According to WC, SrSn3Te3Se (space group Amm2, #38) has a calculated band gap of 0.2 eV.